DFT results

crystal	space group	case	theory	remark	result
ScWN3	R3c	Eu on Sc's site, in equilibrium with the phases into which the crystal would decompose	r²SCAN with HSE06 band edges	-	formation energy with the Fermi level at midgap 0.70 eV
cubic Gd₃CCl₃	I4₁32	-	DFT (r2SCAN)	-	Θ_CW -19 K
tetragonal MgZnSn₂As₄ (magnesium zinc tin arsenide)	I4̄	-	r²SCAN+rVV10	-	u_rms of Mg along c at 298 K 0.118 Å; rms displacement of Mg perpendicular to c at 298 K 0.117 Å; u_rms of Zn along c at 298 K 0.118 Å; rms displacement of Zn perpendicular to c at 298 K 0.118 Å; u_rms of Sn along c at 298 K 0.098 Å; rms displacement of Sn perpendicular to c at 298 K 0.103 Å
tetragonal RhAuZn₂ intermetallic	P4/mmm	-	DFT (r2SCAN)	-	Au-site V_zz -19.3 ×10²¹ V/m²; Au quadrupolar asymmetry parameter η_Q 0.00; modulus of the gold nuclear quadrupole coupling e²Qq/h 256 MHz; highest ν_NQR(Au) 128 MHz
cubic LiGdPdSn intermetallic	F4̄3m	-	r²SCAN+SOC	-	MAE/V -0.56 MJ/m³; anisotropy energy E_ani -0.27 meV per magnetic atom
orthorhombic TaMnNiPt intermetallic	Pmmm	-	DFT (r2SCAN)	-	Ni quadrupolar asymmetry parameter η_Q 0.08
triclinic Bi₇Ba₁₀Sb₃O₃₀	P1̄	F at the O position, 2i, frac. coords. 0.37 0.57 0.12, growth conditions minimizing the defect's E_form	r²SCAN with HSE06 band edges	further charges may be stable	defect formation energy at the valence band maximum (q = +1) 0.26 eV
Hf2Ir2Sn	P4/mbm	-	DFT (r2SCAN)	-	Ir-site V_zz -15.2 ×10²¹ V/m²; Ir quadrupolar asymmetry parameter η_Q 0.37
Na2IrCuH6	P-3m1	-	DFT (r2SCAN)	-	modulus of the iridium nuclear quadrupole coupling e²Qq/h 53.9 MHz; highest ν_NQR(Ir) 26.9 MHz
P213 PtAl(111) on P-3m1 Pr2O2Se(0001)	-	-	r²SCAN+rVV10	-	shortest nearest-neighbor distance across the interface 1.75 Å; interface dipole potential step ΔV 1.09 eV
CaO₂(001)/Cu₃VS₄(100) junction	-	-	r²SCAN+rVV10	-	ideal work of separation 0.48 J m-2; interface dipole potential step ΔV -0.72 eV
SrSbS2F	P-1	Cl on S's site, site 2i at 0.22 0.96 0.19	r²SCAN+rVV10 with HSE06 band edges	further charges may be stable	(1+/1-) CTL below the CBM 0.11 eV
tetragonal IrCs₂Br₂F₄	I4/mmm	193Ir Mössbauer spectrum	r²SCAN+rVV10	-	Ir Mössbauer ΔE_Q -6.57 mm/s; Ir-site V_zz -42.6 ×10²¹ V/m²; Ir quadrupolar asymmetry parameter η_Q 0.00
Sr2Au6Al	Fm-3m	-	DFT (r2SCAN)	-	Au-site V_zz -14.2 ×10²¹ V/m²; Au quadrupolar asymmetry parameter η_Q 0.00; modulus of the gold nuclear quadrupole coupling e²Qq/h 188 MHz; highest ν_NQR(Au) 94.0 MHz
orthorhombic Y₄IrGa₃ intermetallic	Pmm2	-	DFT (r2SCAN)	-	Ir-site V_zz 13.5 ×10²¹ V/m²; Ir quadrupolar asymmetry parameter η_Q 0.68; modulus of the iridium nuclear quadrupole coupling e²Qq/h 266 MHz; highest ν_NQR(Ir) 143 MHz
monoclinic Ag₂MnCr₂Se₆ (silver manganese chromium selenide)	C2/m	-	r²SCAN+SOC	-	MAE/V 0.061 MJ/m³; anisotropy energy E_ani 0.030 meV per magnetic atom
orthorhombic Fr₂MnS₂ (francium manganese sulfide)	Ibam	-	r²SCAN+SOC	-	Mn orbital moment for magnetization along the b axis 0.005 μ_B; m_L(Mn) with spins along the a direction 0.005 μ_B
hexagonal GdYF₆ (gadolinium yttrium fluoride)	P6̄	-	r²SCAN+SOC	-	orbital moment of Gd for c-axis magnetisation 0.013 μ_B; m_L(Gd) with spins along the a direction 0.013 μ_B
MgFeGe2	Cmcm	-	r²SCAN+SOC	-	MAE/V 0.060 MJ/m³; anisotropy energy E_ani 0.023 meV per magnetic atom
triclinic Ag₃CoF₇ (silver cobalt fluoride)	P1	-	r²SCAN+U	-	nearest-neighbour Co–F distance 1.84 Å; nearest-neighbour Ag–F distance 2.09 Å
CaTiIr2Ga	I-4m2	-	DFT (r2SCAN)	-	Ir-site V_zz -19.7 ×10²¹ V/m²; Ir quadrupolar asymmetry parameter η_Q 0.70; modulus of the iridium nuclear quadrupole coupling e²Qq/h 389 MHz; highest ν_NQR(Ir) 210 MHz
triclinic Fr₃Pu₂Cl₈ (francium plutonium chloride)	P1̄	-	r²SCAN+rVV10 shifted to the HSE06 gap	-	photon energy at which the direct absorption coefficient reaches 10 μm⁻¹ 0.67 eV; theoretical maximum power conversion efficiency of a 0.5 μm thick solar cell from direct absorption 8.7 %
YOF(0001)/SiO₂(101) (I4̄2d) junction	-	-	r²SCAN+rVV10	-	ideal work of separation 0.41 J m-2; interface dipole potential step ΔV -1.38 eV
Yb3Ge5 on Ge(111)	-	-	DFT (r2SCAN)	-	interface energy 0.53 J m-2